TiSi2 (Cmcm), H trapped at a vacancy of Ti, H next to 2 Si and 2 Ti, including the vacancy's formation, H taken from H2 gas, removed Ti referred to the pure element
functional: RPBE on rescaled r2SCAN geometries
remark: not checked against measurements
energy of solution ΔE_sol (ZPE not included): 3.49 eV
solution energy including r2SCAN zero-point energy: 3.52 eV

silanol-terminated SiO2(101) in the α-cristobalite structure, αOH = 4.9 OH/nm² (single silanols only), reaction O-Hf(MeCp)2(OMe)* + NH3 → O-Hf(MeCp)2(NH2)* + MeOH (co-reactant's ligand exchange; following O-H* + Hf(MeCp)2Me(OMe) → O-Hf(MeCp)2(OMe)* + CH4; the grafted Hf is bonded to one O of the surface), 1.63 nm² surface cell
functional: ωB97M-V//r2SCAN+rVV10
remark: r2SCAN+rVV10 missed its lab check on barriers; a higher saddle may lie on the way; a lower path may exist
activation barrier relative to the adsorbed state: 1.44 eV
TS energy vs. separated reactants: 1.01 eV
reverse activation energy from an intermediate: 0.98 eV

ZrO2:Ti (Pca2₁, Ti on 6.25% of cation sites), (111)-oriented film, ε = 0% (biaxial), one Zr30Ti2O64 special quasirandom structure, monodomain, x1 along the long cell axis, x3 along P referenced to fluorite
functional: DFT-PBEsol
remark: not checked against measurements
piezoelectric coefficient e33: -1.99 C m⁻²
piezoelectric coefficient e31: -2.53 C m⁻²
piezoelectric coefficient e32: -2.34 C m⁻²
piezoelectric coefficient e15: -0.47 C m⁻²
piezoelectric coefficient e24: 0.73 C m⁻²

alpha-Si3N4 (P31c), interstitial Na
functional: DD-RSH-CAM
remark: this charge state isn't settled
minimum Na–N interatomic distance in charge state -1: 2.36 Å

gaseous GeCl3(NHiPr)
functional: PBE0-D3(BJ)
shortest centre–ligand Ge–Cl bond length: 2.123 Å
d_max(Ge-Cl), center to ligand: 2.144 Å
interatomic distance between the central germanium atom and the nitrogen atom of the ligand: 1.787 Å
intrinsic atomic orbital (IAO) charge of the central Ge atom: 1.12 e
atoms-in-molecules (AIM) charge of the central Ge atom: 2.04 e

fcc Al(111) surface covered by a thin Al2O3 layer quenched from the melt, layer coverage 50 nm⁻², mean over 2 configurations, surface supercell area 111 Å²
functional: LAK + Boltzmann transport
remark: the same calculation in r2SCAN missed its lab check; a learned potential made the layer
degree of diffuse electron scattering, 1 - p (0 when purely specular): 0.831
slope of film resistivity versus inverse thickness per surface, thick-film limit: 8.03 μΩ cm nm

MFM capacitor at 0 V (ferroelectric: tetragonal P4mm PbTiO3 (001), both electrodes: Cu (001)), 17 cation planes thick, ending in PbO, fcc Cu strained to fit the film, abrupt single-domain model
functional: r2SCAN+rVV10
remark: not checked against measurements
mean out-of-plane polar shift between the cation and anion sublattices in the bulk: 0.41 Å

(Y,Sc):Hf0.5Zr0.5O2, tetragonal P42/nmc, 3.12% Y plus 3.12% Sc cation-site substitution with compensating vacancies on 1.56% of O sites, fully relaxed, single Hf15Zr15YScO63 SQS
functional: DFT (LDA)
remark: not checked against measurements
orientationally averaged ε∞: 5.35

Cl-passivated Si(001)-2×1, reaction AsH3(g) + Cl* → AsH2* + HCl(g) (exchange with a surface group; the two bonds swap partners) at a surface Ge atom next to Si, 2.36 nm² supercell
functional: r2SCAN+rVV10
remark: not checked against measurements
adsorption energy E_ads of the reactant (negative = exothermic): -0.15 eV
reaction energy with reactants and products at infinite separation: -0.02 eV
energy of the adsorbed products relative to the separated reactants, prior to desorption: 0.15 eV

Mo (Im-3m), manganese impurity atom on the (110) facet, unreconstructed vicinal (5 4 -1) surface, steps along [1-11], terrace width 11.5 Å, one Mn per 8.1 Å of step length, Mn substituting for a surface-layer Mo atom in the middle of the terrace
functional: RPBE on rescaled PBEsol geometries
atomic magnetic moment of manganese: 3.1 Bohr magnetons

monoclinic ZrO2 (P2_1/c), Si–vacancy defect pair (Si_Zr–V_O), lowest-energy structure taken separately for each charge
functional: hybrid DFT (HSE06)
remark: the supercell may bias an open shell's anisotropy; not checked against measurements
Fermi level above EV at which the stable charge state changes between 0 and -1, for a hydrostatic volume change of -1.5%: 4.551 eV
Fermi level above EV at which the stable charge state changes between 0 and -1, for a hydrostatic volume change of +1.5%: 4.542 eV
(0/-1) charge transition level above the VBM at -2% biaxial strain in the (001) plane: 4.799 eV
(0/-1) charge transition level above the VBM at +2% biaxial strain in the (001) plane: 4.431 eV
ε(0/-1) − E_VBM under [100] uniaxial stress at -1% strain: 4.626 eV
ε(0/-1) − E_VBM under [100] uniaxial stress at +1% strain: 4.448 eV

gas-phase dissociative electron attachment e⁻ + MoCl3(NEt2) → MoCl3 + NEt2⁻
functional: ωB97M-V//ωB97X-D3(BJ)
remark: not checked against measurements
thermodynamic threshold energy at 0 K: 2.16 eV